Calculated properties

InV2O5 [Cmcm] / r2SCAN / theoretical density: 5.10 g/cm3 / decomposition energy (negative if stable): 59 meV/atom / atomisation energy per atom: 5.60 eV atom⁻¹ / total DOS at the Fermi energy: 0.20 per eV per atom
MoSc₆O₁₂ [#148] / r2SCAN / theoretical density: 4.32 g/cm3 / decomposition energy (negative if stable): 8 meV/atom / atomisation energy per atom: 6.84 eV atom⁻¹
Co₂₁Hf₂B₆ [#225] / r2SCAN / theoretical density: 9.45 g/cm3 / decomposition energy (negative if stable): 44 meV/atom / atomisation energy per atom: 5.36 eV atom⁻¹ / total DOS at the Fermi energy: 0.95 per eV per atom
ordered Sn₀.₇₅Si₀.₂₅Se [#26] / r2SCAN+rVV10 / theoretical density: 5.61 g/cm3 / decomposition energy (negative if stable): 103 meV/atom / atomisation energy per atom: 3.58 eV atom⁻¹
ordered In₂Te₀.₅Se₂.₅ [#3] / r2SCAN+rVV10 / theoretical density: 6.06 g/cm3 / atomisation energy per atom: 3.26 eV atom⁻¹
SiTe2 [I-43m] / r2SCAN+rVV10 / theoretical density: 3.76 g/cm3 / atomisation energy per atom: 3.29 eV atom⁻¹ [experiment: SiTe2 (CdI2 type, P-3m1): density 4.39 g/cm³ (pycnometry)]
U₇ThMn₂N₁₆ [#123] / r2SCAN / theoretical density: 11.59 g/cm3 / decomposition energy (negative if stable): 28 meV/atom / atomisation energy per atom: 6.37 eV atom⁻¹ / total DOS at the Fermi energy: 0.35 per eV per atom
Ga₄NbZr [#63] / r2SCAN / theoretical density: 7.61 g/cm3 / decomposition energy (negative if stable): 30 meV/atom / atomisation energy per atom: 4.39 eV atom⁻¹ / total DOS at the Fermi energy: 0.27 per eV per atom
Ni16GaSi31 [R3m] / r2SCAN / theoretical density: 4.95 g/cm3 / decomposition energy (negative if stable): 56 meV/atom / atomisation energy per atom: 4.93 eV atom⁻¹ / total DOS at the Fermi energy: 0.26 per eV per atom
B2 RhMg / r2SCAN+rVV10 / theoretical density: 7.23 g/cm3 / decomposition energy (negative if stable): -58 meV/atom / atomisation energy per atom: 4.26 eV atom⁻¹ / total DOS at the Fermi energy: 0.44 per eV per atom
Au₄CsSb₁₂ [#204] / r2SCAN / theoretical density: 8.17 g/cm3 / decomposition energy (negative if stable): 46 meV/atom / atomisation energy per atom: 2.71 eV atom⁻¹ / total DOS at the Fermi energy: 0.26 per eV per atom
Mo5As4 [I4/m] / r2SCAN / theoretical density: 8.49 g/cm3 / decomposition energy (negative if stable): -74 meV/atom / atomisation energy per atom: 4.72 eV atom⁻¹ / total DOS at the Fermi energy: 0.41 per eV per atom
CsTeO2F [P21/c] / r2SCAN+rVV10 / theoretical density: 4.82 g/cm3 / decomposition energy (negative if stable): 4 meV/atom / atomisation energy per atom: 3.82 eV atom⁻¹
Ta₁₁ZrHfBi₃O₃₆ [#1] / r2SCANh / theoretical density: 8.79 g/cm3
ScAu2 [I4/mmm] / r2SCAN / theoretical density: 13.27 g/cm3 / decomposition energy (negative if stable): -94 meV/atom / atomisation energy per atom: 4.50 eV atom⁻¹ / total DOS at the Fermi energy: 0.34 per eV per atom
AlGa₂Fe₆ [#12] / r2SCAN / theoretical density: 7.39 g/cm3 / decomposition energy (negative if stable): 35 meV/atom / atomisation energy per atom: 4.26 eV atom⁻¹ / total DOS at the Fermi energy: 0.32 per eV per atom
Ag3NbSe4 [P-43m] / r2SCAN+rVV10 / theoretical density: 5.29 g/cm3 / decomposition energy (negative if stable): 23 meV/atom / atomisation energy per atom: 3.82 eV atom⁻¹
CuSi₂O₅ [#2] / r2SCAN+U+rVV10 / theoretical density: 2.94 g/cm3 / decomposition energy (negative if stable): 64 meV/atom
LuLi₃Cl₆ [#5] / r2SCAN / theoretical density: 3.12 g/cm3 / decomposition energy (negative if stable): 4 meV/atom / atomisation energy per atom: 3.95 eV atom⁻¹
B2 BeRh / r2SCAN / theoretical density: 8.80 g/cm3 / decomposition energy (negative if stable): -59 meV/atom / atomisation energy per atom: 5.25 eV atom⁻¹ / total DOS at the Fermi energy: 0.62 per eV per atom [experiment: density 9.036 g/cm³ (X-ray density)]
Ga₆Rb₃Ge₇As₄ [#216] / r2SCAN+rVV10 / theoretical density: 5.16 g/cm3 / decomposition energy (negative if stable): 39 meV/atom / atomisation energy per atom: 3.33 eV atom⁻¹ / total DOS at the Fermi energy: 0.24 per eV per atom
SnTaTi₆O [#31] / r2SCAN / theoretical density: 6.96 g/cm3 / atomisation energy per atom: 5.42 eV atom⁻¹ / total DOS at the Fermi energy: 0.933 per eV per atom
MoTa₄C₅ [#87] / r2SCAN / theoretical density: 13.30 g/cm3 / decomposition energy (negative if stable): 57 meV/atom / atomisation energy per atom: 8.08 eV atom⁻¹ / total DOS at the Fermi energy: 0.32 per eV per atom
Rb2Rh2Cu4P5 [I4/mmm] / r2SCAN / theoretical density: 5.22 g/cm3 / decomposition energy (negative if stable): 40 meV/atom / atomisation energy per atom: 3.91 eV atom⁻¹ / total DOS at the Fermi energy: 0.38 per eV per atom